First-principles data

TASK run on O_i near the a-Al2O3/a-InGaZnO4 interface, 0.5 Å from interface 1 in a-InGaZnO4, bonded to 1 O for q = +2 and to 2 Ga + 1 Zn for q = -2 (remark: one site in one model; a metastable level in HSE06; the glass itself may hold the carrier; includes a wider rearrangement of the stack; the defect moves or rebonds away from this site; the same calculation in HSE06 missed its lab check) finished: transition level above valence band of amorphous InGaZnO4 (0/-1) = 0.46 eV